Calculated properties

Calculations on Ga2AlAs3 [I-4m2, tetragonal] with PBEsol yield a calculated band gap of 0.8 eV.